DFT-PBE run on ordered CdSe0.5S0.5 [P-4m2, tetragonal] (remark: doubtful: it includes the strain energy of another functional's geometry) finished: energy relative to the composition-weighted average of CdSe and CdS in their F-43m forms = 5.910 meV/atom